anatase TiO2 [I41/amd], Cu on Ti's site by r2SCAN with HSE06 band edges (remark: less sure for a partly filled d or f shell; the host's gap is unsure; this method missed its lab check) -> (+3/+2) charge transition level above the VBM 0.56 eV, (+3/+2) charge transition level below the CBM 3.08 eV, (-1/-2) charge transition level above the VBM 1.98 eV, (-1/-2) charge transition level below the CBM 1.65 eV
bare Si(100) in the p(2×2) buckled-dimer reconstruction, Br atom (in Br3Si; bonded to Si; one of 3 alike) of reacted SiBr4 (split into Br3Si (on Si) and Br (on Si)), adsorbate coverage of 0.85 per nm² by r2SCAN ΔSCF on r2SCAN+rVV10 geometries (remark: its lab check passed, but had no case like this; other products may be lower) -> Br 3d5/2 core-level binding energy (CLBE, from the surface's pre-adsorption vacuum level, aligned to one measured peak) 74.88 eV
gas-phase addition pathway from MoO₂I₂ + NH₃ to Mo(NH₂O)(OH)I₂ by PBE0-D3(BJ) on a saddle from the learned potential OrbMol-v2 (remark: not checked against measurements; DFT didn't confirm this saddle) -> singlet transition-state energy without ZPE relative to the free reactants 332.5 kJ/mol
an isolated pair of neutral V and Nb atoms, lowest electronic state found, head-on collision, by centre-of-mass energy by scalar-relativistic MP2 (remark: not checked against measurements) -> closest-approach distance at 100 eV 0.991 Å, closest-approach distance at 1000 eV 0.580 Å, closest-approach distance at 3000 eV 0.4005 Å
dehydrated a-SiO₂ (strained, exposed Si sites, 1.4 free OH nm⁻²), C atom (bonded to 3 H and C; 2.8 Å above the adsorbate-free surface's top heavy atom) of intact adsorbed SiMe3(NEt2), adsorbate coverage of 0.69 per nm² by r2SCAN on r2SCAN+rVV10 geometries (remark: one small patch, and a learned potential made the glass; the surface is metastable, as it has a lower form) -> Q_Bader of C (ground state) -0.03 e, final-state Bader charge of C, including the core-hole charge -1.11 e, change in adsorbate Bader electron population from the ground state to the core-hole state (overestimates electron transfer) 0.09
clean (111) facet of Cu, tricarbonyl(2,3-dimethylbutadiene)ruthenium adsorbed on a full inhibitor layer of ethanol (bound by EtOH → C2H5O* + ½ H2; 4.7 per nm²), 1.48 nm² surface unit cell, gas-phase pressure of 10 Pa by transition-state theory on rev-vdW-DF2//r2SCAN+rVV10 (remark: not checked against measurements; with estimated vibrations) -> log10 θ_mol,eq (fractional, non-reactive) at 250 °C -11.6
wurtzite gallium(III) nitride, O-H pair (O(N)–Hᵢ), charge 0, Cs symmetry, local vibrational mode: the highest of 4 by r²SCAN -> harmonic wavenumber ν̃ 1801 cm-1, harmonic wavenumber with deuterium substituted for the hydrogen atom of the defect 1288 cm-1
bare W(100), one impact of a neutral 15 eV He atom, incident along the normal, on a line that passes 1.21 Å from W at the top and 1.58 Å from W at the top, slab at 0 K, depths below the host's highest atom, negative above it by r2SCAN molecular dynamics (remark: one trajectory, not a mean) -> depth of the projectile at t = 18.2 fs 0.44 Å, depth of the projectile at t = 22.2 fs 0.85 Å, depth of the projectile at t = 28.8 fs 0.79 Å, depth of the projectile at t = 38.3 fs -0.25 Å, depth of the projectile at t = 44.7 fs -1.53 Å, depth of the projectile at t = 50.6 fs -2.82 Å
the gas-phase dissociative ionization e⁻ + TiCl(OMe)3 → Ti(OMe)3⁺ + Cl + 2 e⁻ by PBE0-D3(BJ)//ωB97X-D3(BJ) (remark: not checked against measurements) -> Eth (thermochemical, 0 K) 10.88 eV
low-density amorphous InGaZnO₄ (5.53 g/cm³), Zn atom (bonded to 4 O; to 5 O without the defect; 3.44 Å from the defect) at an O vacancy (charge 0; the missing O was bonded to 2 In and 1 Zn; nearest metals In at 1.6 Å, In at 1.9 Å, Zn at 3.4 Å, Zn at 3.4 Å and Zn at 3.5 Å) by r²SCAN (remark: such values missed their lab check; a learned potential made the glass) -> ⁶⁷Zn quadrupolar coupling constant C_Q -23.5 MHz, asymmetry parameter η of the electric field gradient tensor 0.68
gas-phase addition pathway from VOCl₃ + SiH₄ to VH(SiH₃O)Cl₃ by PW6B95-D3(BJ)//ωB97X-D3(BJ) (remark: not checked against measurements) -> ΔH of reaction at 298 K 6.0 kJ/mol
otherwise H-terminated 4H-SiC(0001̄) with bilayer steps, reaction SiH3* + H* → SiH2* + H2(g) (elimination from an adsorbed fragment; the group's H leaves with the other site's H, and its Si atom bonds to that site) at an atom of a step's edge and a top atom bonded to it (Si-SiH3 and C-H), 2.62 nm² supercell by transition-state theory on RPBE//r2SCAN+rVV10 (remark: not checked against measurements) -> decadic logarithm of the kinetic constant for passing over the barrier, k in s⁻¹, at 1100 °C 0.0, decadic logarithm of the kinetic constant for passing over the barrier, k in s⁻¹, at 1350 °C 2.0, decadic logarithm of the kinetic constant for passing over the barrier, k in s⁻¹, at 1600 °C 3.5
Ta₂Cl₁₀(cr), C2/m molecular crystal with 3 formula units in the primitive unit cell by rev-vdW-DF2 (remark: this method missed its lab check on differences between like compounds; melting and decomposition are ignored; this functional's sublimation energies depend on the pseudopotentials) -> decimal logarithm of the saturated vapour pressure in Pa at 25 °C 0.2, decimal logarithm of the saturated vapour pressure in Pa at 75 °C 2.3, decimal logarithm of the saturated vapour pressure in Pa at 125 °C 3.8, temperature at which the vapour pressure of the solid reaches 1 Torr 344 K
transfer of one hydrogen atom from adsorbed Mo(NH₂)(OH) to the Mo/N-terminated β-Mo₂N(001) surface to leave adsorbed Mo(NH)(OH) by harmonic transition-state theory on RPBE//rev-vdW-DF2 (remark: the program warned about an electronic state) -> log10(kf/s⁻¹) at 200 °C 2.2, log10(kf/s⁻¹) at 300 °C 4.2, log10(kf/s⁻¹) at 400 °C 5.6, log10 of the reverse reaction rate per site in s⁻¹ at unit coverages and 300 °C 1.4
Ni₃Sn [Pmmn, No. 59], orientation-averaged, single crystal, fully diffuse surfaces, a < b by PBEsol + a Boltzmann size-effect model (remark: not checked against measurements; its bulk resistivity comes from a calculation that missed its lab check) -> film resistivity ρ at t = 5 nm, T = 295 K 17.3 μΩ-cm, film resistivity ρ at t = 10 nm, T = 295 K 12.6 μΩ-cm, film resistivity ρ at t = 20 nm, T = 295 K 10.0 μΩ-cm, film resistivity ρ at t = 50 nm, T = 295 K 8.47 μΩ-cm
cobalt disilicide [Fm3̄m, No. 225], substitutional B on the Si site (B(Si)) by r²SCAN -> ΔV_rel, 192-site supercell -6.2 Å3, shortest defect–Co distance 1.98 Å, displacement of the B defect atom from its site center 0.51 Å, Bader charge on the B point-defect atom -0.28 e